First-principles data

Task: estimate the HSE06 result for FeVO4 [I41md].
Answer: average altermagnetic spin splitting (HSE06) 0.118 eV

Task: estimate the HSE06 result for Cu₂O₄NF [No. 43].
Answer: average altermagnetic spin splitting (HSE06) 0.089 eV